First-principles data

crystal & space group & method & heat of formation [eV atom⁻¹] \\
\hline
LiYTe$_{2}$ & P-3m1 & r²SCAN+rVV10 & -1.5 \\